{"formula": "zinc-blende CdTe", "sg": "F-43m", "case": "+2.4% biaxial strain in the (001) plane, other dimensions held", "xc": "WC", "hole eff. mass (directional harmonic avg.) [m₀]": 0.108, "lab value": "unstrained CdTe (F-43m): hole mass = 0.72 m_e"}
{"formula": "ordered Sc0.5Al0.5N", "sg": "P4/mmm, no. 123", "case": "+2.4% [110] uniaxial strain", "xc": "mBJ", "hole eff. mass (directional harmonic avg.) [m₀]": 0.393}
{"formula": "rock-salt RbI", "xc": "GLLB-SC", "hole eff. mass (directional harmonic avg.) [m₀]": 1.301}
{"formula": "zinc-blende InP", "sg": "F-43m", "case": "-1% biaxial strain in the (111) plane", "xc": "DFT-PBEsol", "hole eff. mass (directional harmonic avg.) [m₀]": 0.121, "strain energy per atom [meV atom⁻¹]": 2.279, "average in-plane normal stress (+ tensile, − compressive) [GPa]": -1.436, "lab value": "unstrained InP (F-43m): hole mass = 0.4 m_e (298 K)"}
{"formula": "wurtzite CdSe", "sg": "P63mc, no. 186", "case": "at 2 GPa", "xc": "DFT (LDA)", "hole eff. mass (directional harmonic avg.) [m₀]": 0.151, "lab value": "CdSe (P63mc) at ambient pressure: hole mass = 0.6 m_e"}
{"formula": "BeZnSe2", "sg": "R3m, no. 160", "xc": "DFT-r2SCAN", "hole eff. mass (directional harmonic avg.) [m₀]": 0.364}
{"formula": "CaMg2Sb2", "sg": "P-3m1, no. 164", "case": "(0001) plane strained biaxially by -1.5%, remaining dimensions unchanged", "xc": "DFT (LDA)", "hole eff. mass (directional harmonic avg.) [m₀]": 0.211, "strain energy per atom [meV atom⁻¹]": 4.769, "average in-plane normal stress (+ tensile, − compressive) [GPa]": -1.922}
{"formula": "3C-SiC", "case": "+1.2% [110] uniaxial strain", "xc": "GFN1-xTB (tight binding)", "hole eff. mass (directional harmonic avg.) [m₀]": 0.724, "strain energy per atom [meV atom⁻¹]": 1.754, "uniaxial stress σ (positive in tension) [GPa]": 4.154, "lab value": "unstrained SiC (3C, F-43m): hole mass = 0.45 m_e"}